La5PAs4 (space group Immm), (100) surface, 6.5 Å film / DFT (r2SCAN) / work function Φ: 3.4 eV